formula; symmetry; functional; magnetization M [μB per atom]
MoCl3; P63/mcm; r2SCAN+rVV10; 0.00